First-principles data

Crystal & Space group & Theory & Calculated least direct gap [eV] \\
\hline
LuScO3 & P63cm & HSE06 & 4.71 \\